Computed values

| compound | system | method | remark | result |
|---|---|---|---|---|
| amorphous InZnO_x (In/Zn = 5/1) | In atom (bonded to 5 O; 3.64 Å from the defect) at an O vacancy (charge +2; the missing O was bonded to 4 In; nearest metals In at 2.4 Å, In at 2.4 Å, In at 2.6 Å, In at 2.7 Å and In at 3.6 Å) | HSE06 on r2SCAN geometries | such values missed their lab check, which had only other elements; a learned potential made the glass | ¹¹⁵In nuclear quadrupole coupling constant (C_Q) -348 MHz |
| amorphous InGaO_x (In/Ga = 3/1) | In atom (with a share of the trapped electrons; neighbours O at 2.03, 2.17 and 2.18 Å; nearest metal In at 3.10 Å; 1.5 Å from the defect) at an O vacancy (charge 0; the missing O was bonded to 4 In; nearest metals In at 1.5 Å, In at 2.2 Å, In at 2.2 Å, In at 2.5 Å and In at 3.7 Å) | HSE06 on r2SCAN geometries | such values missed their lab check, which had only other elements; a learned potential made the glass | ¹¹⁵In nuclear quadrupole coupling constant (C_Q) -234 MHz; asymmetry parameter of the nuclear quadrupole interaction 0.39 |
| amorphous InZnO_x (In/Zn = 2/1) | In atom (bonded to 6 O at 2.04 to 2.37 Å), quenched structure 8, no defects | LAK on r2SCAN geometries | such values missed their lab check, which had only other elements; a learned potential made the glass | ¹¹⁵In nuclear quadrupole coupling constant (C_Q) -297 MHz |
| amorphous InZnO_x (In/Zn = 1/3) | In atom (with a share of the trapped electrons; neighbours O at 2.21, 2.24 and 2.31 Å; nearest metal Zn at 2.84 Å; 2.73 Å from the defect) at interstitial H (charge -1; as a hydroxyl; nearest metals Zn at 2.3 Å, Zn at 2.4 Å, Zn at 2.4 Å, In at 2.7 Å and Zn at 2.8 Å) | DFT (r2SCAN) | such values missed their lab check, which had only other elements; a learned potential made the glass; it may ionize in a larger cell; metals trap two of the electrons, and in HSE06 such forms are almost never as stable as charge +1; includes a lasting rearrangement of the glass | ¹¹⁵In nuclear quadrupole coupling constant (C_Q) 318 MHz; asymmetry parameter of the nuclear quadrupole interaction 0.51 |
| amorphous In-Ga-Zn oxide (In:Ga:Zn = 3:2:1) | In atom (bonded to 5 O; 3.72 Å from the defect) at an O vacancy (charge 0; the missing O was bonded to 1 In and 2 Ga; nearest metals Ga at 1.5 Å, In at 1.9 Å, Ga at 2.2 Å, Ga at 3.4 Å and Ga at 3.5 Å) | DFT (r2SCAN) | such values missed their lab check, which had only other elements; a learned potential made the glass | ¹¹⁵In nuclear quadrupole coupling constant (C_Q) 239 MHz; asymmetry parameter of the nuclear quadrupole interaction 0.28 |
| amorphous InGaO_x (In/Ga = 2/1) | In atom (with a share of the trapped electrons; neighbours O at 2.22, 2.26, 2.28 and 2.49 Å; nearest metal Ga at 2.80 Å; 2.67 Å from the defect) at interstitial H (charge -1; as a hydroxyl; nearest metals Ga at 2.5 Å, In at 2.7 Å, In at 2.8 Å, In at 3.0 Å and In at 3.1 Å) | HSE06 on r2SCAN geometries | such values missed their lab check, which had only other elements; a learned potential made the glass; it may ionize in a larger cell; metals trap two of the electrons, and in HSE06 such forms are almost never as stable as charge +1; includes a lasting rearrangement of the glass | ¹¹⁵In nuclear quadrupole coupling constant (C_Q) 393 MHz; asymmetry parameter of the nuclear quadrupole interaction 0.65 |
| amorphous indium gallium zinc oxide with an atomic ratio of In:Ga:Zn = 10:1:1 | In atom (bonded to 4 O; to 5 O without the defect; 2.34 Å from the defect) at an O vacancy (charge +2; the missing O was bonded to 4 In; nearest metals In at 2.0 Å, In at 2.2 Å, In at 2.3 Å, In at 2.3 Å and Ga at 3.4 Å) | DFT (r2SCAN) | such values missed their lab check, which had only other elements; a learned potential made the glass | ¹¹⁵In nuclear quadrupole coupling constant (C_Q) -347 MHz; asymmetry parameter of the nuclear quadrupole interaction 0.40 |
| amorphous indium gallium zinc oxide with an atomic ratio of In:Ga:Zn = 3:1:1 | In atom (bonded to 4 O at 2.05 to 2.10 Å), quenched structure 5, no defects | r2SCAN with semicore states | such values missed their lab check, which had only other elements; a learned potential made the glass | ¹¹⁵In nuclear quadrupole coupling constant (C_Q) 250 MHz |
| amorphous indium gallium zinc oxide with an atomic ratio of In:Ga:Zn = 4:1:1 | In atom (bonded to 4 O at 2.06 to 2.09 Å), quenched structure 7, no defects | LAK on r2SCAN geometries | such values missed their lab check, which had only other elements; a learned potential made the glass | ¹¹⁵In nuclear quadrupole coupling constant (C_Q) -164 MHz |
| amorphous InZnO_x (In/Zn = 1/5) | In atom (bonded to 5 O; 3.17 Å from the defect) at interstitial H (charge +1; as a hydroxyl; nearest metals Zn at 2.3 Å, Zn at 2.4 Å, Zn at 2.5 Å, Zn at 2.6 Å and Zn at 3.1 Å) | HSE06 on r2SCAN geometries | such values missed their lab check, which had only other elements; a learned potential made the glass | ¹¹⁵In nuclear quadrupole coupling constant (C_Q) -184 MHz |
| amorphous indium gallium zinc oxide with an atomic ratio of In:Ga:Zn = 2:1:3 | In atom (bonded to 6 O at 2.07 to 2.34 Å), quenched structure 7, no defects | LAK on r2SCAN geometries | such values missed their lab check, which had only other elements; a learned potential made the glass; the sign means little, as η is near 1 | ¹¹⁵In nuclear quadrupole coupling constant (C_Q) 206 MHz |
| amorphous InZnO_x (In/Zn = 1/1) | In atom (bonded to 5 O at 2.05 to 2.44 Å), quenched structure 7, no defects | LAK on r2SCAN geometries | such values missed their lab check, which had only other elements; a learned potential made the glass | ¹¹⁵In nuclear quadrupole coupling constant (C_Q) 194 MHz |
| amorphous In-Ga-Zn oxide (In:Ga:Zn = 1:1:2) | In atom (bonded to 6 O at 2.07 to 2.44 Å), defect-free, quenched sample 7 | r2SCAN with semicore states | such values missed their lab check, which had only other elements; a learned potential made the glass | ¹¹⁵In nuclear quadrupole coupling constant (C_Q) 265 MHz |
| amorphous InGaO_x (In/Ga = 1/1) | In atom (bonded to 6 O; 2.82 Å from the defect) at interstitial H (charge +1; as a hydroxyl; nearest metals In at 2.5 Å, Ga at 2.7 Å, In at 2.7 Å, In at 2.8 Å and Ga at 2.9 Å) | HSE06 on r2SCAN geometries | such values missed their lab check, which had only other elements; a learned potential made the glass | ¹¹⁵In nuclear quadrupole coupling constant (C_Q) 144 MHz |
| amorphous InGaZnO4 | In atom (bonded to 5 O; 3.93 Å from the defect) at an O vacancy with one H 2.3 Å away (charge -1; as H on metal; the missing O was bonded to 1 In and 2 Ga; the metals nearest to the vacant site are Ga at 1.5 Å, Zn at 1.6 Å, Zn at 2.3 Å, Ga at 2.5 Å and Ga at 3.0 Å) | LAK on r2SCAN geometries | such values missed their lab check, which had only other elements; a learned potential made the glass; metals trap two of the electrons, and in HSE06 such forms are almost never as stable as charge +1 | ¹¹⁵In nuclear quadrupole coupling constant (C_Q) 209 MHz |
| amorphous InZnO_x (In/Zn = 1/2) | In atom (bonded to 5 O at 2.07 to 2.28 Å) (the lower in coupling of 2 such), quenched structure 6, no defects | LAK on r2SCAN geometries | such values missed their lab check, which had only other elements; a learned potential made the glass | ¹¹⁵In nuclear quadrupole coupling constant (C_Q) -192 MHz |
| amorphous In-Ga-Zn oxide (In:Ga:Zn = 2:1:1) | In atom (bonded to 6 O; 3.38 Å from the defect) at an O vacancy (charge +2; the missing O was bonded to 2 In and 1 Ga; nearest metals In at 2.0 Å, In at 2.3 Å, Ga at 2.5 Å, In at 3.1 Å and In at 3.4 Å) | HSE06 on r2SCAN geometries | such values missed their lab check, which had only other elements; a learned potential made the glass; includes a lasting rearrangement of the glass | ¹¹⁵In nuclear quadrupole coupling constant (C_Q) 180 MHz |
| am-In2O3 | In atom (bonded to 6 O at 2.10 to 2.29 Å) (the lower in coupling of 2 such), quenched structure 7, no defects | r2SCAN with semicore states | such values missed their lab check, which had only other elements; a learned potential made the glass | ¹¹⁵In nuclear quadrupole coupling constant (C_Q) 97 MHz |
| amorphous indium gallium zinc oxide with an atomic ratio of In:Ga:Zn = 2:1:2 | In atom (bonded to 5 O; 3.41 Å from the defect) at an O vacancy (charge 0; the missing O was bonded to 2 Ga and 1 Zn; nearest metals Ga at 1.3 Å, Zn at 1.9 Å, Ga at 2.7 Å, Zn at 2.8 Å and In at 3.4 Å) | LAK on r2SCAN geometries | such values missed their lab check, which had only other elements; a learned potential made the glass; includes a lasting rearrangement of the glass | ¹¹⁵In nuclear quadrupole coupling constant (C_Q) 126 MHz |
| amorphous indium gallium zinc oxide with an atomic ratio of In:Ga:Zn = 1:2:1 | In atom (bonded to 5 O; 3.80 Å from the defect) at an O vacancy (charge +2; the missing O was bonded to 1 In, 2 Ga and 1 Zn; nearest metals In at 2.2 Å, Ga at 2.3 Å, Ga at 2.3 Å, Zn at 2.4 Å and Ga at 3.2 Å) | DFT (r2SCAN) | such values missed their lab check, which had only other elements; a learned potential made the glass; includes a lasting rearrangement of the glass | ¹¹⁵In nuclear quadrupole coupling constant (C_Q) -97 MHz; asymmetry parameter of the nuclear quadrupole interaction 0.83 |
| amorphous InGaO_x (In/Ga = 1/5) | In atom (bonded to 6 O; to 5 O without the defect; 3.96 Å from the defect) at interstitial H (charge +1; as a hydroxyl; nearest metals Ga at 2.5 Å, In at 2.6 Å, Ga at 2.6 Å, Ga at 2.7 Å and In at 2.8 Å) | HSE06 on r2SCAN geometries | such values missed their lab check, which had only other elements; a learned potential made the glass | ¹¹⁵In nuclear quadrupole coupling constant (C_Q) 286 MHz |
| amorphous indium gallium zinc oxide with an atomic ratio of In:Ga:Zn = 1:3:2 | In atom (bonded to 5 O at 2.05 to 2.15 Å), quenched structure 8, no defects | LAK on r2SCAN geometries | such values missed their lab check, which had only other elements; a learned potential made the glass | ¹¹⁵In nuclear quadrupole coupling constant (C_Q) 281 MHz |